Crystal, Space group, Method, Result
Ni2Pd9Bi, P4/mmm, DFT (r2SCAN), absolute local spin moment on Ni including SOC 1.19 μB; total spin moment M_spin with spin–orbit coupling (SOC) 3.95 μB per formula unit
RbUBr6, R-3, r²SCAN+rVV10, absolute local spin moment on U including SOC 1.09 μB
La3PuO7, Cmcm, DFT (r2SCAN), absolute local spin moment on Pu including SOC 2.57 μB
Hf2Mn3Co, R-3m, DFT (r2SCAN), absolute local spin moment on Hf including SOC 0.69 μB; absolute local spin moment on Mn including SOC 3.04 μB; absolute local spin moment on Co including SOC 1.42 μB; total spin moment M_spin with spin–orbit coupling (SOC) 8.09 μB per formula unit
USb, R-3m, r²SCAN+rVV10, absolute local spin moment on U including SOC 2.48 μB; total spin moment M_spin with spin–orbit coupling (SOC) 2.77 μB per formula unit
(NH4)2ReI6, P4/mnc, r²SCAN+rVV10, absolute local spin moment on Re including SOC 2.06 μB
C15 HfCo2, Fd-3m, DFT (r2SCAN), absolute local spin moment on Hf including SOC 0.27 μB; absolute local spin moment on Co including SOC 1.34 μB; total spin moment M_spin with spin–orbit coupling (SOC) 2.03 μB per formula unit
Ta3Nb4Mn, P4/mmm, DFT (r2SCAN), absolute local spin moment on Mn including SOC 2.85 μB